| Crystal | Space group | Method | Energy of formation [eV/atom] |
|---|---|---|---|
| Cs3TlCl4 | P4/mmm | r2SCAN+rVV10 | -2.0 |
| ordered Cs0.5Na0.5InF3 | Pc | r²SCAN | -2.7 |
| Co2ZnGa intermetallic | I4/mmm | r²SCAN | -0.1 |
| LaCo2As2 | I4/mmm | r²SCAN | -0.8 |